When lutetium zirconium iron germanide (LuZrFeGe2) (C2/m, #12) is calculated with DFT (r2SCAN), the mean distance from the Lu site to its 10 nearest neighbours is 2.923 Å.